Calculated properties

Q: What does HSE06 give for Ti(SeO$_{3}$)$_{2}$ (space group Pa$\bar{3}$)?
A: The ion-clamped dielectric constant is 3.73, the min. optical phonon freq. (Γ point) is 58 cm-1 and the highest Γ-point phonon frequency including LO–TO splitting is 943 cm-1.

Task: estimate the r2SCAN result for WO$_{3}$ (space group P4/nmm).
Answer: ion-clamped dielectric constant 5.82, frequency of the lowest-lying optical mode -167 cm-1, highest Γ-point phonon frequency including LO–TO splitting 1056 cm-1, largest principal refractive index 2.57 and maximum principal-axis Born charge Z* for W 11.27 e
In the lab, WO3 (P21/c) shows an electronic permittivity of 5 (300 K).

Task: estimate the r2SCAN result for monoclinic Ga$_{2}$Se$_{3}$.
Answer: ion-clamped dielectric constant 6.94, min. optical phonon freq. (Γ point) 56 cm-1 and highest Γ-point phonon frequency including LO–TO splitting 298 cm-1
Experimentally, Ga2Se3 (phase not stated) has an electronic permittivity of 8.9.

Q: What does r2SCAN give for SrZrN$_{2}$ (space group P6$_{3}$/mmc)?
A: The ion-clamped dielectric constant is 8.70, the frequency of the lowest-lying optical mode is 68 cm-1, the highest Γ-point phonon frequency including LO–TO splitting is 605 cm-1, the largest principal refractive index is 2.97 and the maximum principal-axis Born charge Z* for Zr is 6.36 e.

Task: estimate the r2SCAN result for PbRu(CN)4 (space group P21).
Answer: ion-clamped dielectric constant 3.67

Task: estimate the r2SCAN result for K2ZrMoO6 (space group Fm-3m).
Answer: ion-clamped dielectric constant 5.54, frequency of the lowest-lying optical mode -109 cm-1, highest Γ-point phonon frequency including LO–TO splitting 882 cm-1, largest principal refractive index 2.35 and maximum principal-axis Born charge Z* for Zr 8.14 e

Q: What does r2SCAN give for Ba$_{2}$ZnAs$_{2}$ (space group Ibam)?
A: The ion-clamped dielectric constant is 9.06.

Q: What does r2SCAN give for K$_{2}$ScReO$_{6}$ (space group P4mm)?
A: The ion-clamped dielectric constant is 4.73, the frequency of the lowest-lying optical mode is 134 cm-1, the highest Γ-point phonon frequency including LO–TO splitting is 885 cm-1, the largest principal refractive index is 2.19 and the maximum principal-axis Born charge Z* for Sc is 5.64 e.